Simulation summary

At the HSE level, a pair made of Sr substituting for La and Ca substituting for La in rhombohedral LaAlO3 in No. 167 (remark: the host may rearrange around Ca_La–Sr_La(0)) shows a net spin moment (charge 0) of 0 μB.
At the HSE level, an oxygen divacancy in alpha-quartz GeO2 (remark: v_O–v_O(+4) may not be converged) shows a net spin moment (charge +4) of 0 μB.
According to HSE, an oxygen divacancy in monoclinic Ga2O3 (remark: v_O–v_O(+4) is lower with its parts further apart) has a net spin moment (charge +4) of 0 μB.
According to HSE, a pair made of a vacancy on the O sublattice and Si substituting for Al in theta-Al2O3 (remark: Si_Al–v_O(+3) is lower with its parts further apart) has a net spin moment (charge +3) of 0 μB.